Simulation summary

laurite (ruthenium disulphide), (110)-oriented surface by r2SCAN => surface energy 1.65 J/m2
AlP (aluminium phosphide) (Iba2, #45), (100)-oriented surface by r2SCAN => surface energy 0.71 J/m2
Bi3PbAgTe3 (Pm-3m, #221), (221)-oriented surface by r2SCAN+rVV10 (remark: perhaps lowered by a distortion) => surface energy 0.44 J/m2
B-type dysprosium disilicate, (01-1)-oriented surface by r2SCAN => surface energy 1.25 J/m2
Na4SrC3N6 (Im-3m, #229), (100)-oriented surface by r2SCAN => surface energy 0.55 J/m2
Al2Ga4P4S3 (Pmn2_1, #31), (010)-oriented surface by r2SCAN => surface energy 0.75 J/m2
ScMnN2 (C2/m, #12), (111)-oriented surface by r2SCAN => surface energy 0.89 J/m2
MoB (molybdenum monoboride) (Pnma, #62), (001)-oriented surface by r2SCAN => surface energy 3.08 J/m2
SrBa2O3 (Immm, #71), (103)-oriented surface by r2SCAN => surface energy 0.45 J/m2
InZnKAs2 (Pnma, #62), (011)-oriented surface by r2SCAN+rVV10 => surface energy 0.62 J/m2
ZnCd2HgMg4Sb16 (I222, #23), (100)-oriented surface by r2SCAN+rVV10 (remark: may be polar) => surface energy 0.68 J/m2
Au2Na4O (I4/mmm, #139), (110)-oriented surface by r2SCAN => surface energy 0.36 J/m2